Calculated properties

compound, symmetry, case, functional, remark, total magnetization per 2-atom cell under 27.5% tensile strain [Bohr magnetons], total magnetization per 2-atom cell under 30% tensile strain [Bohr magnetons]
hexagonal Co, "P6₃/mmc, #194", "stretched along [101̄0], otherwise unconstrained", DFT-PBEsol, past the first instability in PBEsol, 3.42, 3.43